First-principles data

ωB97M-V/SMD//B3LYP-D4 with no outer waters gives the aqueous species ScF2(H2O)4⁺ (singlet octahedral complex) a smallest Sc–F Wiberg bond index (WBI) of 0.67, a max Wiberg BO for Sc–F bonds of 0.68, a Sc–Ow Wiberg bond index (min) of 0.28 and a maximum scandium–water bond order (Wiberg) of 0.34.